First-principles data

r²SCAN+rVV10 run on zinc blende GaN doped with 8.33% B on the cation sites, stress-free, one quasi-random Ga44B4N48 cell finished: effective coordination number of Ga = 4.0, mean bond length of Ga = 1.938 Å, effective coordination number of B = 3.9, mean bond length of B = 1.647 Å, effective coordination number of N = 3.7, mean bond length of N = 1.890 Å
HSE06 on r²SCAN geometries run on InAs:Te (F-43m, N_Te = 6.6×10²⁰ cm⁻³, 3.7% of As sites), periodic array of neutral dopants, at the undoped r2SCAN+rVV10 lattice, no spin-orbit coupling (remark: not checked against measurements; the sampled k-points may miss some valleys) finished: Fermi level above the conduction band edge = 1.379 eV
HSE06 on r²SCAN geometries run on non-crystalline In–Ga–Zn oxide with [In]:[Ga]:[Zn] = 2:1:2, O atom (bonded to 2 In and 2 Zn; 3.59 Å from the defect) at an O vacancy holding two H (charge 0; as two H on metals; the missing O was bonded to 2 In, 1 Ga and 1 Zn; nearest metals Zn at 1.9 Å, In at 2.2 Å, Ga at 2.3 Å, In at 2.6 Å and Zn at 3.1 Å) (remark: such values missed their lab check; a learned potential made the glass; includes a lasting rearrangement of the glass) finished: quadrupole coupling C_Q of ¹⁷O = 2.07 MHz
ωB97X-D3(BJ) run on the gas-phase protolysis MoOCl4 + (CH3)3CNH2 → MoO((CH3)3CNH)Cl3 + HCl finished: Mo-N distance (new bond in the first product) = 1.86 Å, Mo-N Mayer bond order (new bond in the first product) = 1.32, Hirshfeld charge on the Mo in the first product = 0.81 e, H-Cl distance (new bond in the second product) = 1.28 Å, H-Cl Mayer bond order (new bond in the second product) = 0.99
harmonic transition-state theory on RPBE//rev-vdW-DF2 run on the reaction SiFI3* → SiFI2* + I* on Si-terminated IrSi(011) (axes b < a < c) (remark: no saddle, as the path falls straight to the products) finished: log10 of the backward rate constant in s⁻¹ (300 °C, per site at unit coverages) = -3.7, log10 of the reaction probability per collision from the gas (300 °C) = -8.4
PBEsol run on platinum (Pt) (space group Fm-3m), point defect Ru_{Pt} (remark: this method missed its lab check) finished: relaxation volume = -1.7 Å³, slope of the formation energy with tensile biaxial strain in the (111) plane = 25 meV/%, slope of the formation energy with tensile strain under uniaxial stress along [100] = 5 meV/%
r²SCAN+rVV10//rev-vdW-DF2 run on AlH(Me-amd) adsorbed on the Al/Sc-terminated (111) surface of Al3Sc, Me-amd: N,N'-dimethylacetamidinate (remark: the same calculation in rev-vdW-DF2 missed its lab check) finished: formation energy (against Al(s), CH4(g), NH3(g) and H2(g)) = 2.89 eV
DD-PBE0 on HSE06 geometries run on low quartz (silica), Zr_{Si}-V_{O} complex, charge -1, spin 1/2, about C1 symmetry, nucleus: O with 2 Si at 1.60 to 1.62 Å, 3.63 Å from the atom with the most spin finished: isotropic ¹⁷O hyperfine coupling a = -5.52 MHz, axial ¹⁷O hyperfine coupling b (A∥ = a + 2b) = -0.73 MHz, quadrupole coupling eQVzz/h of ¹⁷O = -5.47 MHz, net spin on the atom (in its Voronoi cell) = 0.021 electrons
HSEsol run on alpha-alumina (space group R-3c), N_{O}-H_{i} complex, in its lowest form at each charge (remark: not checked against measurements) finished: transition level above valence band (+1/0) = 0.94 eV, pressure coefficient of the transition level's height above the valence band (+1/0) = -7 meV/GPa, pressure coefficient of the transition level's depth below the conduction band (+1/0) = 57 meV/GPa
HSE06 run on diamond (carbon), B_{i} migration, path: the lowest for long-range travel, charge -1 (remark: the same calculation in r2SCAN missed its lab check) finished: lowest principal value of the saddle's elastic dipole less the ground state's orientation average (positive if it expands the crystal) = -29.9 eV, middle principal value of the saddle's elastic dipole less the ground state's orientation average (positive if it expands the crystal) = 4.4 eV, highest principal value of the saddle's elastic dipole less the ground state's orientation average (positive if it expands the crystal) = 18.9 eV
rev-vdW-DF2 run on an adlayer of atomic Si on Si-terminated Mo3Si(110), 1.35 nm² cell (remark: not checked against measurements) finished: mean formation energy per adsorbate (17.7 per nm², against SiH4(g) and H2(g)) = -0.18 eV
CCSD(T)//PBE0-D3(BJ) run on gas-phase reaction MoH(NMe2)3 → Mo(NMe2)2 + HNMe2 (remark: not checked against measurements; a ground state's spin is unsure) finished: reaction enthalpy at 298 K = 174.8 kJ/mol